Computed values

Calculations on a S atom occupying an O lattice site in baddeleyite-type hafnium oxide (most stable geometry for each charge state) with hybrid DFT (HSE06) (remark: not checked against measurements) yield a lowest principal value of the elastic dipole (positive if it expands the crystal) (charge +2, Fermi level at the valence band top) of 5.0 eV, a middle principal value of the elastic dipole (positive if it expands the crystal) (charge +2, Fermi level at the valence band top) of 11.3 eV and a highest principal value of the elastic dipole (positive if it expands the crystal) (charge +2, Fermi level at the valence band top) of 18.4 eV.
Calculations on Cr adatom on free-standing monolayer 2H-WS2 with r2SCAN+rVV10 + SOC (remark: such values missed their lab check) yield a transition level above valence band (+1/0) of 0.94 eV, a transition level below conduction band (+1/0) of 0.77 eV and a transition level relative to the vacuum level (+1/0) of -4.78 eV.
With r2SCAN ΔSCF on r2SCAN+rVV10 geometries, we obtain for a surface Ru atom (bonded to 6 Al and 4 Ru, and to P of the adsorbate; 0.1 Å above the adsorbate-free surface's top heavy atom) beside intact adsorbed PCl3 on clean (110)-oriented RuAl surface (adsorbed at an areal density of 1.00/nm²) (remark: its lab check passed, but had no case like this; its calibration, in a metal, may not carry over; at best metastable, as a reacted form is lower) a core-level Ru 3d5/2 binding energy (from the Fermi level, calibrated to one measured line) of 279.12 eV.
Calculations on an interstitial F atom in cubic ruthenium monosilicide (RuSi) in Pm-3m, no. 221 with LAK + defect scattering theory (remark: not checked against measurements; may not be converged with the cell's size; a host atom left its site as it relaxed) yield a residual resistivity in the dilute limit of 6.69 μΩ cm per at.%.